Calculated properties

## Hf4AuC2P (space group P-6m2), (11-20) surface, 5.0 Å film
HSE06 results
work function: 3.7 eV

## Mn3Fe3Ni4 (space group P4/mmm, No. 123), (110)-oriented surface, 3.5 Å thick
PBEsol results
work function: 4.6 eV

## NbPtGe (space group P-6m2), (11-20) surface, 10.8 Å film
HSE06 results
work function: 4.6 eV

## CoCu4, (0001) surface slab, slab thickness ca. 10 Å, Miller indices {111} referred to the underlying cubic lattice
HSE03 results
work function: 4.7 eV

## MgAlB4 (space group P6/mmm, No. 191), (11-20)-oriented surface, 7.6 Å thick
TASK results
work function: 4.4 eV

## Nb2MnPd (space group P4/mmm, No. 123), (110)-oriented surface, 4.1 Å thick
HSE06 results
work function: 4.3 eV

## NbWS3Se (space group Pm, No. 6), 2D form, 2 monolayers
r2SCAN+rVV10 results
remark: doubtful
work function: 5.8 eV

## K2IrCl2Br4 (space group C2/m, No. 12), (001)-oriented surface, 11.7 Å thick
r2SCAN results
work function: 6.0 eV